DFT results

When a neutral calcium antisite on the manganese site in Ca₂MnWN₄ (space group Pmn2₁, orthorhombic) (periodic cell with 32 atoms) is calculated with HSE06, the computed widest gap near the Fermi level is 2.810 eV, the computed gap between filled and empty levels is 2.810 eV, the net spin moment of the cell is 5 μB and the largest spin moment on one atom is 4.172 μB. When phosphorus-site silicon (next to 1 Al and 3 Ga) in ordered Ga₀.₇₅Al₀.₂₅P (space group I2₁2₁2₁, orthorhombic) (substituted fraction x = 1/16) is calculated with PBEsol, the computed widest gap near the Fermi level is 1.133 eV and the computed gap between filled and empty levels is 0.000 eV. When a neutral Si vacancy in Cd2SiO4 (space group Fddd) (28-atom cell) is calculated with HSE06 (remark: doubtful), the computed widest gap near the Fermi level is 0.913 eV. We ran HSE06+D3(BJ) on a neutral S-on-Sn antisite (next to 2 S and 4 Se) in ZrSn2SSe5 (space group Cm) (27-atom cell) and found that its computed widest gap near the Fermi level is 0.967 eV and its computed gap between filled and empty levels is 0.967 eV. When the neutral lithium interstitial in spinel Sc₂MnS₄ (periodic cell with 28 atoms) is calculated with r2SCAN+rVV10 (remark: not the ground state; doubtful: the moment doesn't fit the electron count, so bands are partly filled on this k-mesh), the computed widest gap near the Fermi level is 1.118 eV and the computed gap between filled and empty levels is 0.000 eV. When Fe substituting for Ga (site 5 of 5) in ScGa5Al2N8 (space group Cm) (1 in 10) is calculated with HSE06, the computed widest gap near the Fermi level is 3.140 eV, the computed gap between filled and empty levels is 3.140 eV, the net spin moment of the cell is 5 μB and the largest spin moment on one atom is 3.907 μB. Measurements on LiNbO3 (R3c) find an optical gap of 3.8 eV (optical absorption). We ran HSE06 on ferroelectric lithium niobate (space group R3c, rhombohedral) and found that its computed widest gap near the Fermi level is 5.128 eV and its computed gap between filled and empty levels is 5.128 eV. When a neutral C vacancy in MgMnC2O6 (space group R-3) (40-atom cell) is calculated with mBEEF, the computed widest gap near the Fermi level is 1.759 eV and the computed gap between filled and empty levels is 0.000 eV. We ran HSE06 on HfSnO₄ (space group Pmmm, orthorhombic) and found that its computed widest gap near the Fermi level is 3.756 eV and its computed gap between filled and empty levels is 3.756 eV. When ordered HgSe₀.₂₅Te₀.₇₅ (space group P-4m2, tetragonal) is calculated with HSE06 (remark: doubtful: the k-mesh, or the interpolation on it, may be too coarse), the computed widest gap near the Fermi level is 0.299 eV and the computed gap between filled and empty levels is 0.299 eV. We ran GW (G0W0 from r2SCAN) on chlorine-site selenium in PbFCl-type CaFCl (+1.2% (001) epitaxial strain, dopant fraction 1/8) and found that its computed widest gap near the Fermi level is 4.438 eV and its computed gap between filled and empty levels is 2.860 eV. When silver-site cadmium in KAgF₄ (potassium tetrafluoroargentate(III)) (space group I4/mcm, tetragonal) (substituted fraction x = 1/4) is calculated with HSE06, the computed widest gap near the Fermi level is 3.528 eV, the computed gap between filled and empty levels is 2.175 eV, the net spin moment of the cell is 1 μB and the largest spin moment on one atom is 0.249 μB. When ordered Cs₀.₅Rb₀.₅Te₀.₅Se₀.₅ (space group P3m1, trigonal) is calculated with r2SCAN, the computed widest gap near the Fermi level is 0.983 eV and the computed gap between filled and empty levels is 0.983 eV. When P substituting for S (site 3 of 5) in Mg4Zn4S5Te3 (space group P3m1) (1 in 15) is calculated with PBEsol, the computed widest gap near the Fermi level is 0.256 eV and the computed gap between filled and empty levels is 0.000 eV. Experimentally, undoped LuVO4 (I41/amd) has a band gap of 3.8 eV (single crystal). We ran HSE06 on lutetium-site gold in LuVO₄ (lutetium orthovanadate) (space group C2/c, monoclinic) (substituted fraction x = 1/4) and found that its computed widest gap near the Fermi level is 2.629 eV and its computed gap between filled and empty levels is 2.629 eV. When a neutral sulfur antisite on the phosphorus site in a sheet of AlPSiS (periodic cell with 48 atoms) is calculated with HSE06 (remark: doubtful: the cell's symmetry or starting geometry may have kept it from a lower structure), the computed widest gap near the Fermi level is 1.948 eV, the net spin moment of the cell is 1 μB and the largest spin moment on one atom is 0.063 μB.